DFT results

trigonal AlGa3As4 (space group P3m1) by DFT (PBEsol) → calculated largest energy gap near the Fermi level 0.567 eV, calculated occupied-unoccupied gap 0.567 eV [experiment: Ga0.75Al0.25As (alloy, F-43m): band gap = 1.81 eV (film, 300 K, direct, reflectivity)]
silicon monotelluride, nanosheet by HSE06 hybrid DFT → calculated largest energy gap near the Fermi level 1.190 eV, calculated occupied-unoccupied gap 1.190 eV